Calculated properties

| Crystal | System | Theory | Remark | Peak cross-section of the O K-edge absorption (1st of 5 peaks) [Mb] | Peak cross-section of the O K-edge absorption (2nd of 5 peaks) [Mb] | Peak cross-section of the O K-edge absorption (3rd of 5 peaks) [Mb] | Peak cross-section of the O K-edge absorption (4th of 5 peaks) [Mb] | Peak cross-section of the O K-edge absorption (5th of 5 peaks) [Mb] |
|---|---|---|---|---|---|---|---|---|
| amorphous InGaZnO₄ | O atom (neighbours Ga at 1.85 Å (which has 4 O), In at 2.19 Å (6 O), In at 2.23 Å (6 O), In at 2.63 Å (6 O); 3.93 Å from the defect) at an O vacancy (charge +2; the missing O was bonded to 2 Ga and 1 Zn; nearest metals Ga at 2.3 Å, Zn at 2.4 Å, Ga at 2.4 Å, Ga at 3.1 Å and In at 3.5 Å), 1 eV broadening, energy scale calibrated to ZnO's measured peak | r²SCAN with a full core hole | not checked against measurements; a learned potential made the glass | 1.23 | 0.78 | 0.81 | 0.48 | 0.37 |